| compound | space group | case | method | result |
|---|---|---|---|---|
| Ga2Mn6ScGe4 (0001) surface | P-6m2 | - | r²SCAN | work function Φ 4.6 eV |
| Pb2CoLa6 (110) surface | Fm-3m | treated as non-magnetic | r²SCAN | surface formation energy 0.7 J/m² |